DFT results

With DFT (r2SCAN), we obtain for the (10-10) facet of NiAs-type CuSn (outermost layer Sn, subsurface 2 Cu) an isotropic part of the surface stress tensor (positive for tension) of -0.3 N/m. Calculations on the (10-12) facet of YAuSi (P6<sub>3</sub>/mmc) (outermost layer AuSi, subsurface 2 Y) with DFT (r2SCAN) yield an isotropic part of the surface stress tensor (positive for tension) of 0.9 N/m.